Computed values

r²SCAN run on Ge4C [C2/m] (remark: without LO-TO splitting) finished: highest zone-center phonon = 654 cm-1
SevenNet-l3i5 (machine-learned potential) run on SnGeSeTe [R3m] (remark: without LO-TO splitting) finished: highest zone-center phonon = 163 cm-1
SevenNet-l3i5 (machine-learned potential) run on TiMnRh2 [P4/mmm] (remark: without LO-TO splitting) finished: highest zone-center phonon = 247 cm-1
rVV10 run on HfTaSe2Te2 [Cm] (remark: without LO-TO splitting) finished: highest zone-center phonon = 212 cm-1
MACE-MPA-0 (machine-learned potential) run on TaCo5Al4 [P4/mmm] (remark: without LO-TO splitting) finished: highest zone-center phonon = 373 cm-1
GGA-PBEsol run on RuPdAs [F-43m] (remark: without LO-TO splitting) finished: highest zone-center phonon = 249 cm-1
GGA-PBEsol run on Ti3InN [C2/m] (remark: without LO-TO splitting) finished: highest zone-center phonon = 615 cm-1
r²SCAN run on La3Bi2Se [P-3m1] (remark: without LO-TO splitting) finished: highest zone-center phonon = 146 cm-1
MACE-MPA-0 (machine-learned potential) run on Sc2InAl2N5 [Imm2] (remark: without LO-TO splitting) finished: highest zone-center phonon = 636 cm-1
GGA-PBEsol run on AgCuSn [F-43m] (remark: without LO-TO splitting) finished: highest zone-center phonon = 189 cm-1
PET-OMat-S (machine-learned potential) run on Zr2AuAg [P4/mmm] (remark: without LO-TO splitting) finished: highest zone-center phonon = 153 cm-1
MACE-MPA-0 (machine-learned potential) run on NaGeBiTe3 [P3m1] (remark: without LO-TO splitting) finished: highest zone-center phonon = 160 cm-1
optB88-vdW run on tin sesquiselenide (Sn2Se3) [P-3m1] (remark: without LO-TO splitting) finished: highest zone-center phonon = 191 cm-1
PET-OMat-S (machine-learned potential) run on Hf2RhAu3 [P4mm] (remark: without LO-TO splitting) finished: highest zone-center phonon = 166 cm-1
PET-OMat-S (machine-learned potential) run on Sc2RuNi [Fm-3m] (remark: without LO-TO splitting) finished: highest zone-center phonon = 260 cm-1
GGA-PBEsol run on Ti3Mo2Al [P4/mmm] (remark: without LO-TO splitting) finished: highest zone-center phonon = 317 cm-1
MACE-MPA-0 (machine-learned potential) run on WIrCo2 [Cmcm] (remark: without LO-TO splitting) finished: highest zone-center phonon = 257 cm-1
GGA-PBEsol run on SrAgIn [P-62m] (remark: without LO-TO splitting) finished: highest zone-center phonon = 139 cm-1
GGA-PBEsol run on K2PbSeTe [P21/m] (remark: without LO-TO splitting) finished: highest zone-center phonon = 188 cm-1
GGA-PBEsol run on MgPtPdGe [F-43m] (remark: without LO-TO splitting) finished: highest zone-center phonon = 284 cm-1
PET-OMat-S (machine-learned potential) run on CaCoTeO5 [C2/c] (remark: without LO-TO splitting) finished: highest zone-center phonon = 714 cm-1
GGA-PBEsol run on Sr2Sc2Bi2S [I4/mmm] (remark: without LO-TO splitting) finished: highest zone-center phonon = 452 cm-1
MACE-MPA-0 (machine-learned potential) run on Ge3C [R-3m] (remark: without LO-TO splitting) finished: highest zone-center phonon = 505 cm-1
GGA-PBEsol run on Hf2WSi2 [P4/mbm] (remark: without LO-TO splitting) finished: highest zone-center phonon = 467 cm-1
SevenNet-l3i5 (machine-learned potential) run on CdSnZnO3 [P21/m] (remark: without LO-TO splitting) finished: highest zone-center phonon = 482 cm-1
PET-MAD-S 1.6 (machine-learned potential) run on ZrTa5C6 [Cmmm] (remark: without LO-TO splitting) finished: highest zone-center phonon = 635 cm-1
MACE-MPA-0 (machine-learned potential) run on ordered Ba0.2Sr0.8O [C2/m] (remark: without LO-TO splitting) finished: highest zone-center phonon = 379 cm-1
MACE-MPA-0 (machine-learned potential) run on Au7Zn2Ga2 [Imm2] (remark: without LO-TO splitting) finished: highest zone-center phonon = 166 cm-1
GGA-PBEsol run on Rh3Ga2Al2 [R-3m] (remark: without LO-TO splitting) finished: highest zone-center phonon = 338 cm-1
PET-MAD-S 1.6 (machine-learned potential) run on In3Al2P4As [Imm2] (remark: without LO-TO splitting) finished: highest zone-center phonon = 428 cm-1
GGA-PBEsol run on FrLiPo [P4/nmm] (remark: without LO-TO splitting) finished: highest zone-center phonon = 289 cm-1
GGA-PBEsol run on Cs2BiF6 [Fm-3m] (remark: without LO-TO splitting) finished: highest zone-center phonon = 466 cm-1